Task: estimate the rev-vdW-DF2 result for the band of the bend of OH bonded to Hf and In (one mode per cell) at the reacting site after the step Hf-O-H* + InMe3 → Hf-O-InMe2* + CH4 (earlier: HfCl4 binds at O-H and loses Cl as HCl, then H2O replaces the grafted group's Cl with OH, releasing HCl (three times)) on α-cristobalite SiO2(101) slab bearing 4.9 single silanols (≡Si-OH) per square nanometer of surface (1.6 nm² supercell) (remark: such values missed their lab check in r2SCAN+rVV10; the product may have lower forms).
Answer: harmonic frequency ω 627 cm^-1